[r2SCAN+rVV10] a-Si3N4 surface model with 4.3 NH2 sites and 4.3 NH sites per nm², etch step (*N)2Si(OH)2 + H2O(g) → (*N)Si(OH)3 + *NH (H2O breaking the Si-N back bond, with a neighbouring group of the surface as the proton's relay; once the site has reacted with 1 H2O), fourfold-coordinated Si, initially 1.65/1.66 Å from its O neighbors and 1.74/1.74 Å from its N neighbors, 1.74 Å bond dissociates, 1.16 nm² simulation cell (remark: one patch of a glass that a learned potential made; one site of one small amorphous model; the surface is metastable, as it has a lower form): zero-point correction to the activation barrier (from the adsorbed state) = -0.10 eV, zero-point correction to the transition-state energy (relative to the separated reactants) = 0.00 eV, zero-point correction to the adsorption energy before reaction = 0.1 eV